At the r2SCAN meta-GGA level, the (0 1 0) surface plane of LaInO₃ (space group P2₁/m) (thickness t = 4.1 Å) shows an E_vac − E_VBM of 5.6 eV.
According to r2SCAN meta-GGA, In₃SbS₆ (space group P2₁/m) has a directional harmonic mean hole mass ⟨1/m_h*⟩⁻¹ of 2.645 m_0.